First-principles data

Compound & System & Functional & Remark & Maximum zone-center phonon frequency (no LO-TO splitting) [cm-1] \\
\hline
CuAu-I Ga$_{0.5}$Al$_{0.5}$As & +1% uniaxial deformation along [001] & LDA & without LO-TO splitting & 373 \\